LiTlPbF4 [P21/m]
functional: HSE06 hybrid DFT
calculated bandgap energy: 5.34 eV

CrRh3Ga2 [Cmmm, no. 65]
functional: r2SCAN meta-GGA
largest sphere-integrated spin magnetisation: 3.10 μ_B

BiFeSe [Pbca]
functional: r2SCAN meta-GGA
stiffness coefficient c11: 106 GPa
stiffness coefficient c12: 40.5 GPa
stiffness coefficient c13: 34.3 GPa
stiffness coefficient c22: 112 GPa
stiffness coefficient c23: 42.5 GPa
stiffness coefficient c33: 86.0 GPa

La4YAs5 [I4/m, no. 87]
functional: r2SCAN+rVV10
per-atom electron population of the occupied La(5d) states: 1.9
per-atom electron population of the occupied La(4f) states: 0.2
La 4f-band center vs. EF (occupied states): -1.22 eV
per-atom electron population of the occupied Y(4d) states: 1.8
per-atom electron population of the occupied As(4s) states: 1.6
As 4s-band center vs. EF (occupied states): -9.66 eV